Calculated properties

- Al(CH3)3 on a clean NiO(100) slab, not dissociated, surface concentration 0.73E14 cm-2: rev-vdW-DF2//r2SCAN+rVV10 (remark: not checked against measurements; no Hubbard U) E_ads (vs. ½ Al2Me6) -1.56 eV
- AlMe2Cl adsorbed on bare bixbyite In2O3(111), not dissociated, surface concentration 0.56E14 cm-2: r2SCAN+rVV10 (remark: not checked against measurements) adsorption energy referenced to ½ [Me2AlCl]2 -2.38 eV
- single H2 molecule on freestanding graphene with a pore formed by removing one six-carbon ring and substituting N for the 6 edge atoms: RPBE-D3(0) on r2SCAN+rVV10 geometries (remark: r2SCAN+rVV10 missed its lab check on the few such cases measured; the molecule can also react with the sheet) physisorption energy E_phys (negative if exothermic) -0.100 eV
- AlCl3/GaN(0001) with OH and H2O on the top-layer Ga atoms in a 3:1 ratio, not dissociated, surface concentration 0.95E14 cm-2: ωB97M-V//r2SCAN+rVV10 (remark: not checked against measurements; the slab has an unscreened polarization field; the surface is metastable, as it has a lower form; a bond of the surface opens) adsorption energy using one-half the total energy of free Al2Cl6 as the zero -2.24 eV
- clean GaAs(001)-c(4×4)β, reaction As2(g) → As2* (adsorption of a growth species), 1.28 nm² cell: RPBE//r2SCAN+rVV10 (remark: not checked against measurements; a bond of the slab itself opens; includes a rearrangement of the surface) adsorption energy E_ads (negative if bound) -0.27 eV
- one H2O molecule on free-standing monolayer 1H-MoS2 with one Mo vacancy: HSE06-D3(BJ) on r2SCAN+rVV10 geometries (remark: r2SCAN+rVV10 missed its lab check on the few such cases measured) physisorption energy E_phys (negative if exothermic) -0.209 eV
- one Ar atom on free-standing graphene with a six-atom hole (one ring): HSE06-D3(BJ) on r2SCAN+rVV10 geometries (remark: r2SCAN+rVV10 missed its lab check on the few such cases measured) physisorption energy E_phys (negative if exothermic) -0.120 eV
- AlMe3 adsorbed on α-cristobalite SiO2(101) with 4.9 NH2 per nm², not dissociated, surface concentration 0.61E14 cm-2: rev-vdW-DF2//r2SCAN+rVV10 (remark: not checked against measurements; the surface is metastable, as it has a lower form) E_ads (vs. ½ Al2Me6) -0.92 eV
- one NH3 molecule on free-standing monolayer h-BN with a ten-atom hole (two fused rings) whose 8 rim atoms each carry one H, the relaxed defect's two sides differ, and one is called the upper: HSE06-D3(BJ) on r2SCAN+rVV10 geometries (remark: r2SCAN+rVV10 missed its lab check on the few such cases measured) adsorption energy (in its physisorption well on the upper side, negative if bound) -0.290 eV
- atomic H on the Al-terminated γ-TiAl(110) surface, indices of the four-atom cell, 1.5 H atoms/nm², most stable site: r2SCAN+rVV10 on rescaled rev-vdW-DF2 geometries (remark: the same calculation in rev-vdW-DF2 missed its lab check on pure metals; the slab may have a lower magnetic state) hydrogen adsorption energy E_ads referenced to gas-phase 1/2 H2 (negative values are exothermic) -0.59 eV
- atomic C on the Si-terminated IrSi(011) surface, axes b < a < c, 1.3 C atoms/nm², most stable site: r2SCAN+rVV10 on rescaled rev-vdW-DF2 geometries (remark: the same calculation in rev-vdW-DF2 missed its lab check on pure metals) C adsorption energy relative to gas-phase CH4 − 2 H2 (negative = exothermic) 2.89 eV
- adsorbed AlCl3 on a hydroxylated wurtzite ZnO(10-10) slab with 3.0 terminal OH, 3.0 bridging OH and 3.0 H2O per square nanometre, not dissociated, surface concentration 0.75E14 cm-2: RPBE-D3//r2SCAN+rVV10 (remark: not checked against measurements; a bond of the surface opens) adsorption energy using one-half the total energy of free Al2Cl6 as the zero -1.56 eV
- AlMe2Cl adsorbed on hydroxylated α-Al2O3(0001), with 5.1 terminal OH and 5.1 bridging OH per nm², not dissociated, surface concentration 0.73E14 cm-2: rev-vdW-DF2//r2SCAN+rVV10 (remark: not checked against measurements) adsorption energy referenced to ½ [Me2AlCl]2 -1.00 eV
- dimethylaluminum chloride (DMAC) adsorbed on H-terminated Si(111) with one H per outermost Si atom, not dissociated, surface concentration 0.87E14 cm-2: ωB97M-V//r2SCAN+rVV10 (remark: not checked against measurements) adsorption energy referenced to ½ [Me2AlCl]2 0.20 eV
- AlMe3 adsorbed on TiN(111), with a full layer of F in the places of the next N, not dissociated, surface concentration 1.08E14 cm-2: r2SCAN+rVV10 (remark: not checked against measurements; an idealized termination) E_ads (vs. ½ Al2Me6) 0.02 eV
- TMA precursor adsorbed on bare Al(111), not dissociated, surface concentration 0.91E14 cm-2: rev-vdW-DF2 (remark: the same calculation in r2SCAN+rVV10 missed its lab check) E_ads (vs. ½ Al2Me6) -0.23 eV